At the PBE level, Mn$_{5}$SiB$_{2}$ (I4/mcm) shows an enthalpy of formation of -0.4 eV per atom.
At the r2SCAN level, NiRuAs (P4/nmm) shows an average volume per atom of 13 A^3/atom.
According to HSE06, KMnSb (P4/nmm) has a theoretical minimum direct band gap of 1.74 eV.
At the an optimally tuned hybrid with spin-orbit coupling level, NaPbF$_{3}$ (Cmcm) shows a theoretical band gap of 6.6 eV.
According to PBE, Cr$_{5}$S$_{7}$Cl (R3m) has an enthalpy of formation of -0.7 eV per atom.
At the r2SCAN level, KCuFeSe$_{2}$ (Cccm) shows a ρ of 4.76 g/cm^3, a ΔE vs. competing phases of 15 meV per atom and a cohesive energy (E$_{coh}$) of 3.62 eV per atom.
At the r2SCAN level, CsCl-type ScCu shows a bulk modulus B of 96 GPa.
According to DD-r²SCANH with spin-orbit coupling, lithium thioantimonate (I-42m) has a theoretical band gap of 4.2 eV.
According to r²SCAN+rVV10, LiAgTe (I4/mmm) has an average volume per atom of 32 A^3/atom.
According to r2SCAN, Na$_{3}$Co$_{2}$O$_{4}$ (C2/c) has a net magnetization of 0.0 μB per atom.
At the r2SCAN level, Rb$_{4}$Fe$_{10}$O$_{17}$ (P-1) shows a theoretical band gap of 0.0 eV.
At the PBE level, K$_{3}$Cr$_{4}$S$_{8}$ (R-3m) shows an enthalpy of formation of -0.8 eV per atom.
According to r²SCAN+rVV10, LiFe2VS4 (Fmm2) has a ρ of 3.13 g/cm^3 and a cohesive energy (E$_{coh}$) of 4.49 eV per atom.
At the PBE0 level, Ca$_{6}$Zr$_{5}$TiF$_{36}$ (C2/m) shows a ρ of 2.58 g/cm^3 and a ΔE vs. competing phases of 1 meV per atom.
At the r²SCAN+rVV10 level, YAg$_{2}$BiSe$_{4}$ (C2/m) shows an average volume per atom of 24 A^3/atom.
At the r2SCAN level, NbMoH$_{2}$ (P-6m2) shows a ρ of 8.45 g/cm^3, a ΔE vs. competing phases of 170 meV per atom, a cohesive energy (E$_{coh}$) of 4.22 eV per atom and a total DOS at the Fermi energy of 0.55 per eV per atom.